bare Ta(110), surface Ta atom (bonded to H and 10 Ta, and to C and Al of the adsorbate; 0.1 Å above the adsorbate-free surface's top heavy atom) beside reacted AlMe3 (split into C2H5Al (on Ta), H (on Ta) and CH3 (on Ta)), coverage 0.81 per nm² by r²SCAN ΔSCF on r²SCAN+rVV10 geometries (remark: its lab check passed, but had no case like this; other products may be lower) → core-level Ta 4f7/2 binding energy (from the Fermi level, calibrated to one measured line) 22.27 eV, core-level Ta 4f7/2 binding-energy shift (relative to the substrate's own line) 0.70 eV, initial-state part of the Ta 4f7/2 shift (relative to the substrate's own line) 0.78 eV, final-state (screening) part of the Ta 4f7/2 shift (relative to the substrate's own line) -0.08 eV
distorted form of the adsorbate-free c-TaN(100) surface, surface Ta atom (bonded to 5 N, and to Sn of the adsorbate; 0.6 Å below the adsorbate-free surface's top heavy atom) beside reacted SnCl4 (split into Cl2Sn (on Ta) and 2 × Cl (on Ta)), coverage 0.65 per nm² by r²SCAN ΔSCF on r²SCAN+rVV10 geometries (remark: its lab check passed, but had no case like this; the thin slab distorts; the surface is metastable, as it has a lower form; the slab is probably too thin, so it may be 0.4 eV off; its calibration, in a metal, may not carry over; other products may be lower) → core-level Ta 4f7/2 binding energy (from the Fermi level, calibrated to one measured line) 23.47 eV